* Ag$_2$AlBS$_4$ in No. 82: LAK electron effective mass 0.33 electron masses
* Y4AlGaN6 in C2/m: TASK electron effective mass 0.36 electron masses
* MgSb$_2$O$_6$ in No. 12: HSE06 electron effective mass 0.33 electron masses
* BaSrZnF$_6$ in No. 44: GLLB-SC electron effective mass 0.79 electron masses
* MgCd$_2$STe$_2$ in No. 5: HSE06 (remark: doubtful) electron effective mass 0.13 electron masses
* HfSe$_2$IBr in No. 5: rVV10 electron effective mass 0.57 electron masses
* ordered PbCdS$_{1.5}$Te$_{0.5}$ in No. 6: r²SCAN+SOC electron effective mass 0.29 electron masses
* ordered Si$_{0.5}$Ge$_{0.5}$S$_2$ in No. 88: rVV10 electron effective mass 0.30 electron masses
* Ba$_2$Bi$_2$S$_5$ in No. 12: r²SCAN electron effective mass 0.37 electron masses
* RbTaOI4 in No. 5: rSCAN electron effective mass 1.36 electron masses
* Ba$_3$Sc$_4$O$_9$ in No. 148: SCAN+rVV10 electron effective mass 2.00 electron masses
* K2Li2SnTe4 in C222: PBEsol electron effective mass 0.28 electron masses
* Sc$_2$GeS$_4$ in No. 12: r²SCAN (remark: doubtful) electron effective mass 0.72 electron masses
* Cd4HgSeTe4 in I-4: TM electron effective mass 0.05 electron masses
* ZnB2O4 (zinc metaborate) in No. 15: SCAN electron effective mass 0.55 electron masses
* SnAs$_2$Te$_4$ in No. 166: r²SCAN+rVV10 (remark: doubtful: the gap is so narrow that the bands may be inverted) electron effective mass 0.05 electron masses